DFT results

1. H/Ir(211) (EtCp precoverage 2.2 nm⁻²), slab area 1.82 × 10⁻¹⁴ cm² per cell: optB88-vdW//rev-vdW-DF2 (remark: the same calculation in rev-vdW-DF2 missed its lab check on clean surfaces; the clean surface's cell may differ in width) weakening of adsorption relative to the clean surface (positive if weaker) 0.11 eV